## α-cristobalite SiO2(101) with 4.9 Si-H per nm², surface Si atom (bonded to 4 O; 1.5 Å below the surface's top heavy atom; one of 4 alike)
r2SCAN on r2SCAN+rVV10 geometries results
Bader atomic charge q(Si) in the electronic ground state: 3.23 e
Bader charge of Si with the core hole (hole charge included): 3.52 e

## clean Si(100)-p(2×2) surface with asymmetric dimers, surface Si atom (bonded to 3 Si, and to C of the adsorbate; 0.2 Å below the adsorbate-free surface's top heavy atom) beside reacted AlMe2Cl (split into CH3AlCl (on Si) and CH3 (on Si)), coverage 0.85 per nm²
r2SCAN on r2SCAN+rVV10 geometries results
remark: other products may be lower
Bader atomic charge q(Si) in the electronic ground state: 0.84 e
Bader charge of Si with the core hole (hole charge included): -0.60 e

## beta-Si3N4, interstitial hydrogen, charge -1
r2SCAN results
average net Bader charge of 3 silicon atoms at a distance of 3.4 Å from the defect centre: 3.08 e
average net Bader charge of 2 nitrogen atoms at a distance of 3.4 Å from the defect centre: -2.30 e
Bader charge on a single Si atom at 3.8 Å from the defect centre: 3.09 e